Computed values

| Compound | System | Theory | Remark | Net spin on all the Al atoms [electrons] | Net spin on all the N atoms [electrons] | Net spin on all the Sb atoms [electrons] |
|---|---|---|---|---|---|---|
| wurtzite AlN | Sb-on-N substitution, S = 3/2 center, net charge +3, symmetry ~C3v | r2SCAN on HSE06 geometries | the ground state is unsure | 0.47 | 1.25 | 1.28 |